Computed values

scandium cadmium carbide ScCd3C [Pm-3m, No. 221], with the lattice vectors of ScAg3C | DFT (LDA) | modulus of rigidity (Hill average) 44.10 GPa | Hill-averaged Young's modulus 122.6 GPa | single-crystal elastic constant C12 139.9 GPa | single-crystal elastic constant C44 32.35 GPa
SnGe3Si8 [P3m1, No. 156], uniaxial strain ε = -1% along [0001] | DFT-PBE | average strain perpendicular to the loading direction 0.168 %
cerium nickel arsenide CeNiAs [P63/mmc, No. 194] | DFT-PBE (remark: doubtful: it includes the strain energy of another functional's geometry) | formation energy -1.01 eV per atom
lanthanum yttrium aluminum oxide LaYAl2O6 [P4/mmm, No. 123] | r²SCAN+D3(BJ)-ATM | formation energy -3.61 eV per atom